- CdS (cadmium sulfide) (space group P63mc, hexagonal): DFT-LDA hole mass (harmonic mean over directions) 0.295 m_e [experimental value: CdS (wurtzite, P63mc): hole mass = 0.8 m_e]
- AlPSe (space group P21/m, monoclinic): rev-vdW-DF2 hole mass (harmonic mean over directions) 0.759 m_e, shear modulus (Hill average) 11.33 GPa, Young's modulus (Hill average) 29.03 GPa, Poisson's ratio (Hill average) 0.281
- CsHBr2 (space group I4/mcm, tetragonal): GGA-PBEsol (remark: doubtful) hole mass (harmonic mean over directions) 1.099 m_e
- CsK3S2 (cesium potassium sulfide) (space group Ibam, orthorhombic): vdW-DF-C09 (remark: doubtful) hole mass (harmonic mean over directions) 3.958 m_e
- GeS2 (space group P42/nmc, tetragonal), P = 2 GPa: PBEsol+D3(BJ) hole mass (harmonic mean over directions) 1.097 m_e
- C22H18O2 (space group P-1), at 0.5 GPa: SG4 (remark: doubtful) hole mass (harmonic mean over directions) 3.886 m_e
- Be2HgZnTeSe3 (space group Cm, monoclinic), biaxial ε_∥ = +0.8%, (001) plane: r²SCAN hole mass (harmonic mean over directions) 0.337 m_e, energy relative to the unstrained cell 0.921 meV/atom, mean in-plane stress, positive in tension 0.848 GPa
- NaBrF2 (space group R-3m, rhombohedral): PBEsol+D3 hole mass (harmonic mean over directions) 1.285 m_e